Simulation summary

Crystal  Symmetry  System  experiment  Functional  Remark  Result
calcium magnesium oxide Ca2MgO3  P-3m1  -  -  DFT-r2SCAN  -  lowest zone-center optical phonon frequency (negative if imaginary) 169.2 cm⁻¹
gadolinium scandium zinc nitride GdSc2ZnN  P4/mmm  at a pressure of 5 GPa  -  LDA+U  -  net spin moment 1.48 μB/atom
Cu4O3  I41/amd  -  -  PBEsol+DMFT  -  maximum dynamically screened moment of a d shell in the paramagnetic state 0.840 Bohr magnetons; largest instantaneous d-shell moment m_inst 0.944 Bohr magnetons
Ag2GeSSe2  Cmc2_1  -  -  DFT-HSE06  -  calculated lowest direct bandgap 1.396 eV
Mo-Zn compound MoZn  I4/mmm  +2% isotropic strain within the (100) plane  -  r²SCAN+rVV10  -  calculated band gap 0.00 eV
Nb-Co compound NbCo8  I4/mmm  in the NbRu8 lattice  -  DFT-PBEsol  -  mean nearest-neighbour distance 2.563 Å; average distance from the Co site to its 12 nearest neighbors 2.685 Å
Co2Ge3Si  Aem2  -  -  PET-OMat-S (machine-learned potential)  -  bulk modulus B 132 GPa
thallium erbium vanadium oxide Tl3ErV2O8  P-3m1  -  -  r²SCAN+SOC  -  largest atomic spin magnetic moment 2.862 Bohr magnetons; largest magnitude of the atomic orbital moment μL 0.961 Bohr magnetons
Pt2MoTeSe5  Cm  -  -  DFT-HSE06  doubtful: it includes the strain energy of another functional's geometry  formation energy -0.34 eV/atom
GeHfO3  Pm-3m  at 9 GPa  -  DFT-HSE06  -  lattice constant a 4.015 Å; ρ 7.676 g/cm3; mean nearest-neighbour distance 2.174 Å; shortest center-to-vertex distance in the Ge coordination polyhedron 2.839 Å; first-shell Ge bond distance (max.) 2.839 Å; relative volume change -4.415 %
scandium aluminum chloride ScAlCl6  -  two-dimensional structure, biaxial in-plane strain ε = +3%  -  SCAN  -  CBM depth below vacuum 4.26 eV
gadolinium chromium germanide GdCr2Ge2  I4/mmm  -  -  DFT-HSE06  -  bulk modulus B 88 GPa
indium aluminum phosphide InAlP2  P3m1  -  -  DFT-r2SCAN  -  hole eff. mass (directional harmonic avg.) 0.337 mₑ
C3H7NO2  P-1  -  -  LC-ωPBE  -  calculated band gap 13.01 eV
TiSn3S7Te  P3m1  uniaxial strain ∥ [11-20]: +1.2%  -  r²SCAN+rVV10  -  strain energy Es 0.897 meV/atom; uniaxial stress (+ tensile, − compressive) 1.178 GPa
potassium thallium oxide KTlO  C2/m  -  -  mBJ  -  calculated lowest direct bandgap 2.698 eV
NaLiHfTeO6  R3  -  -  mBJ  doubtful  hole eff. mass (directional harmonic avg.) 5.804 mₑ
cadmium beryllium sulfide Cd2Be3S5  I-4m2  -  -  DFT-PBEsol  -  mean atomic volume 17.9 Å^3/atom
aluminum niobium oxide AlNbO4  P2_12_12  -  -  SevenNet-l3i5 (machine-learned potential)  -  lowest zone-center optical phonon frequency (negative if imaginary) 92.29 cm⁻¹
TiMoCN  R3m  -  -  DFT-PBEsol  -  mean atomic volume 9.8 Å^3/atom
Kr  Fm-3m  -  -  rVV10  -  median energy of optical transitions 12.00 eV
wurtzite InN  P6_3mc  -  band gap = 0.7 eV (300 K, direct)  PBE0  -  calculated lowest direct bandgap 1.371 eV
Co-Cu compound Co5Cu7  Cmmm  -  -  HSE12s  doubtful  mean atomic volume 12.6 Å^3/atom
Zn2Hg2SSe3  R3m  -  -  DFT-r2SCAN  doubtful: the gap is so narrow that the bands may be crossed or inverted  calculated band gap 0.04 eV